DFT results

crystal  symmetry  case  method  remark  result
the reaction Ni(PF3)* → Ni* + PF3* on Ni-terminated δ-Ni2Si(100) (axes b < a < c) precovered with 1.9 PF3 per nm²  -  1.05 nm² cell  rev-vdW-DF2  this method puts whole depositions too far uphill  reaction energy with each species adsorbed separately 0.02 eV
breaking of the Zr-O bond in a cluster model of ZrO<sub>2</sub>, ZrF<sub>3</sub>-OZr(OH)<sub>3</sub>, by HF with H<sub>3</sub>O⁺ participation in the aqueous phase  -  3 further explicit waters, etchant at 1 mol/L, its parts already together, an alternative to the lowest path found, a path on which the metal first binds the new group  r2SCAN-D4/SMD//B3LYP-D4  this method missed its lab check; the metal has fewer neighbors than in many solids, so may react far more easily than its film; the metal may hold too few waters; ωB97M-V's barriers on metals are below measured ones; forms with a further bridge, which can be much lower, were left out  Gibbs free energy barrier at 25 °C (largest rise from the reactants or any preceding minimum) 38.6 kJ/mol
reaction Ni(acac)2* → Ni(CH3C(O)CHC(CH2)O)(acac)* + H* on Ni/Si-terminated NiSi(111) precovered with 2.6 H per nm²  -  1.54 nm² cell, acac: acetylacetonate  harmonic transition-state theory on rev-vdW-DF2  this method missed its lab check on clean surfaces' barriers; may be too fast, as any rise to the separated fragments isn't counted  log10 of the forward rate constant in s⁻¹ at 200 °C -0.5; log10 of the forward rate constant in s⁻¹ at 300 °C 1.6; log10 of the forward rate constant in s⁻¹ at 400 °C 3.1; common logarithm of the reaction probability per surface collision from the gas phase at 300 °C, layer blocking not included 0.0
amorphous HfO<sub>2</sub> with a surface OH density of 6.7 nm⁻²  -  band of the O-H stretch of hydrogen-bonded OH bonded to two Hf (the lower in wavenumber of 2 such; one mode per cell) at the reacting site after the step O-H* + MoO2Cl2 → O-MoO2Cl* + HCl, 1.2 nm² cell  PBEsol  one small patch, and a learned potential made the glass; the product may have lower forms  mean bond distance of the stretching bonds 0.992 Å
near-interface Ga_Hf in an a-HfO<sub>2</sub>/a-In<sub>3</sub>GaZn<sub>2</sub>O<sub>8</sub> stack  -  5.8 Å into the amorphous HfO2 from interface 1, at a site bonded to 6 O, Fermi level at the VBM of amorphous In3GaZn2O8, against α-Ga and hcp Hf  HSE06  one site in one model; a hybrid's energy for a metal is a doubtful reference; not checked against measurements  E^f (q = +1) 6.15 eV; E^f (q = 0) 7.58 eV; E^f (q = -1) 7.94 eV
reaction Ru(MeCp)2* → Ru(cyclo[C(CH2)CHCHCHCH])(MeCp)* + H* on Ru(0001) precovered with 7.5 O per nm²  -  1.59 nm² cell  harmonic transition-state theory on RPBE//rev-vdW-DF2  the barrier may be too high, as the path starts above the reactants' lowest state; may be too fast, as any rise to the separated fragments isn't counted; the reactant is unbound in this method, so this means little  log10 of the forward rate constant in s⁻¹ at 200 °C 1.6; log10 of the forward rate constant in s⁻¹ at 300 °C 3.5; log10 of the forward rate constant in s⁻¹ at 400 °C 4.9
Ni<sub>3</sub>Si  Pm-3m  vacancy-mediated Co diffusion, on Ni's site, paired with a vacancy of Ni  RPBE on r2SCAN geometries  -  magnetic moment of Co at the transition state 0.85 μ_B
Ga-substituted polar orthorhombic ZrO<sub>2</sub> with Ga on 6.25% of cation sites and 1.56% of the O sites vacant to compensate it  -  (001) film at -2% biaxial strain, one quasi-random Zr30Ga2O63 cell, lowest unconstrained path found for polarization reversal in 32 formula units  LDA  not checked against measurements; its saddle is one of uniform reversal  energy barrier to polarisation reversal, ΔE<sub>b</sub> 32.6 meV per formula unit
cubic BAs  F-43m  substitutional Nb impurity at the B site  r2SCAN with HSE06 band edges  unreliable, as a larger cell changes the relaxation energy greatly  Franck–Condon relaxation energy on electron trapping by the +1 charge state 0.10 eV; average phonon energy for electron capture in charge state +1 46 meV
cyclo[C(CHCH3)CHCHCHCH] adsorbed on Ru/Si-terminated CsCl-type RuSi(110) precovered with 12.3 Si per nm²  -  0.97 nm² cell  rev-vdW-DF2  this method missed its lab check on clean surfaces; the clean surface was searched harder than the layer  weakening of adsorption relative to the clean surface (positive if weaker) 0.18 eV
gaseous ScH(NEtMe)2⁻  -  doublet, anion of: bis(ethylmethylamido)hydridoscandium  ωB97X-D3(BJ)  -  Hirshfeld charge on Sc 0.07 e; Hirshfeld charge on the terminal H atom bonded to the central Sc -0.28 e; Hirshfeld charge on each ethylmethylamido ligand -0.39 e; Hirshfeld atomic spin population of scandium 0.88; Hirshfeld spin population on the terminal H atom bonded to the central Sc 0.01; Hirshfeld spin population on each ethylmethylamido ligand 0.06
MgO  -  vacancy–Ga complex (V<sub>O</sub>–Ga<sub>Mg</sub>), charge +1, atom: Ga with 5 O at 2.13 to 2.22 Å, part of the defect  r2SCAN ΔSCF  such values missed their lab check, which had only other elements  Ga 2p core-level binding energy shift relative to substitutional Ga on the Mg site in charge state +1 -0.64 eV; initial-state term of ΔE<sub>B</sub>(Ga 2p) (reference: Ga on the Mg site, defect charge +1) -0.09 eV; final-state screening term in ΔE<sub>B</sub>(Ga 2p) relative to Ga_Mg(q = +1) -0.55 eV
cassiterite (SnO<sub>2</sub>)  -  substitutional Y impurity at the Sn site, net spin 1 μB at charge 0 and 0 μB at charge -1  HSE06  such barriers missed their lab check, and real ones can be far lower  classical e⁻ capture barrier (CCD curve crossing, q<sub>initial</sub> = 0) 0.19 eV
B on Si's site with added H near the interface of nitrided SiO2 on the polar faces of 4H-SiC  -  3.7 Å into the 4H-SiC from interface 1, the Si face, (0001), of 4H-SiC against nitrided SiO2  TASK  one site in one model; shallow levels aren't counted  charge state of lowest formation energy for E<sub>F</sub> from E<sub>v</sub> to E<sub>c</sub> of 4H-SiC 0.00 e
amorphous SiO<sub>2</sub> capped with amorphous ZrO<sub>2</sub>  -  interstitial H (charge -1; 0.4 Å into the amorphous SiO2 from the interface; nearest its centre are H at 0.0 Å, Zr at 1.8 Å and O at 2.6 Å) in a stack  PBEsol on HSE06 geometries  atoms' shifts narrowly missed their lab check; one small model of the interface; includes a wider rearrangement of the stack  initial-state contribution to the defect-induced Zr 3d binding-energy shift of an atom 1.8 Å from the defect's center -0.40 eV; defect-induced chemical shift of the oxygen 1s binding energy (initial state, one atom, 3rd highest value among 3 environments at 2.6 Å from the defect centre) -0.36 eV; defect-induced O 1s core-level binding energy shift (initial-state approximation, single atom at 2.6 Å from the defect centre, 2nd highest in value of 3 groups there) -0.07 eV; initial-state O 1s core-level shift (CLS) in binding energy due to the defect for a single atom at 2.6 Å from its centre (highest in value of 3 inequivalent sites there) 0.47 eV; initial-state contribution to the defect-induced O 1s binding-energy shift of an atom 2.8 Å from the defect's center -0.25 eV; initial-state contribution to the defect-induced O 1s binding-energy shift of an atom 2.9 Å from the defect's center 0.31 eV
reaction Rh(acac)(cod)* → Rh(acac)* + cod* on Rh(111) precovered with 5.1 O per nm²  -  1.57 nm² cell, acac: acetylacetonate, cod: 1,5-cyclooctadiene  harmonic transition-state theory on optB88-vdW//rev-vdW-DF2  the same calculation in rev-vdW-DF2 missed its lab check on clean surfaces' barriers; the barrier may be far too high, as the path may not begin at the reactant's lowest pose; any barrier to entering the layer is left out; only an estimate, as no saddle converged; may be too fast, as any rise to the separated fragments isn't counted  common logarithm of the reaction probability per surface collision from the gas phase at 300 °C, layer blocking not included -5.1
a-GaZnO (Ga:Zn = 1:5)  -  O atom (bonded to 1 Ga and 2 Zn at 1.82 to 1.97 Å) (the lower in coupling of 2 such), defect-free, quenched sample 4  r2SCAN with semicore states  such values missed their lab check; a learned potential made the glass  ¹⁷O NMR quadrupolar coupling parameter C_Q 4.03 MHz
reaction MoHCp(CO)3* → MoHCp(CO)2* + CO* on Mo(110) precovered with 9.1 NH per nm²  -  1.75 nm² cell  harmonic transition-state theory on optB88-vdW//rev-vdW-DF2  the same calculation in rev-vdW-DF2 missed its lab check on clean surfaces' barriers; the layer has a lower arrangement that the search missed; may be too fast, as any rise to the separated fragments isn't counted  common logarithm of the reaction probability per surface collision from the gas phase at 300 °C, layer blocking not included 0.0
polar orthorhombic (Pca21) HfO<sub>2</sub> with S on 6.25% of the anion sites  -  stress-free, Hf32O60S4 cell, uniform polarization reversal with the polar and spacer layers swapping roles  r2SCAN+rVV10  not checked against measurements  energy barrier to polarisation reversal, ΔE<sub>b</sub> 105.9 meV per formula unit; energy of the switched state relative to the initial state, with the dopant sites unchanged 77.9 meV per formula unit; P<sub>s</sub> along c (ΔP/2) 53.2 μC/cm²
the reaction CH3CH2CH2CH2* → CH3CH2CH2CH* + H* on Sc/Si-terminated ScSi(010) (axes c < a < b)  -  -  optB88-vdW//rev-vdW-DF2  the same calculation in rev-vdW-DF2 missed its lab check  barrier height from the adsorbed reactant to the transition state 1.68 eV
AlAs  -  H–O complex (H<sub>i</sub>–O<sub>As</sub>), charge 0  r2SCAN  -  Bader effective charge of an individual As atom at a distance of 4.0 Å from the defect center -1.98 e; Bader effective charge of an individual As atom at a distance of 4.3 Å from the defect center -1.98 e; mean Bader charge on 2 Al atoms at 4.3 Å from the defect centre 1.99 e; mean Bader charge on 2 As atoms at 4.4 Å from the defect centre -2.00 e; mean Bader charge on 2 Al atoms at 4.8 Å from the defect centre 1.99 e
clean cubic TaN(100) in a distorted geometry  -  B atom (bonded to 3 F, and to N of the surface) of intact adsorbed BF3, coverage 0.65 per nm²  r2SCAN on r2SCAN+rVV10 geometries  the thin slab distorts; the surface is metastable, as it has a lower form  ground-state Bader charge of B 2.40 e; net Bader charge of the core-ionized boron atom, core-hole charge included 1.91 e; Bader electrons gained by the adsorbate upon core-hole creation (overestimates the charge transfer) 0.93
a-GaZnO (Ga:Zn = 1:2)  -  O atom (bonded to 1 Ga and 2 Zn; 3.93 Å from the defect) at an O vacancy (charge +2; the missing O was bonded to 1 Ga and 2 Zn; nearest metals Zn at 2.3 Å, Zn at 2.6 Å, Ga at 2.9 Å, Zn at 3.1 Å and Zn at 3.1 Å)  HSE06 on r2SCAN geometries  such values missed their lab check; a learned potential made the glass  ¹⁷O NMR quadrupolar coupling parameter C_Q 4.24 MHz
4H-SiC  P63mc  C on Si's site next to Mg on Si's site, 4H polytype, charge +1, spin 3/2, on the hexagonal site of Si and the quasi-cubic site of Si, about Cs symmetry, nucleus: Si with 4 C at 1.87 to 1.88 Å, 1.87 Å from the atom with the most spin  DD-PBE0 on HSE06 geometries  the isotropic part lacks core polarization  Fermi-contact hyperfine coupling a for silicon-29 9.47 MHz; ²⁹Si anisotropic HFCC A<sub>aniso</sub> (A∥ = A<sub>iso</sub> + 2A_aniso) 0.20 MHz